Calculated properties

LDA (VWN) predicts that scheelite-type UGeO<sub>4</sub> has a total magnetic moment per atom of 0.33 Bohr magnetons per atom.